Task: estimate the PBEsol result for tetragonal MoSi<sub>2</sub> (under uniaxial strain of +1.6% in the [110] direction, other dimensions fixed).
Answer: average DOS within approximately ±0.2 eV of the Fermi level 0.083 states/eV per atom, elastic strain energy 4.884 meV per atom and uniaxial stress (+ tensile, − compressive) 7.140 GPa

Task: estimate the WC result for TiCoNi<sub>2</sub>Al<sub>2</sub> (space group No. 38) (at a pressure of 8 GPa).
Answer: average DOS within approximately ±0.2 eV of the Fermi level 0.622 states/eV per atom

Q: What does PBE give for AgGa (space group No. 166) (at the lattice parameters of AgAl)?
A: The average DOS within approximately ±0.2 eV of the Fermi level is 0.344 states/eV per atom.

Task: estimate the optB88-vdW result for Ti<sub>3</sub>Ir<sub>3</sub>Ge<sub>2</sub>Si (space group No. 143) (at the lattice parameters of Ti<sub>3</sub>Co<sub>3</sub>Ge<sub>2</sub>Si).
Answer: average DOS within approximately ±0.2 eV of the Fermi level 0.581 states/eV per atom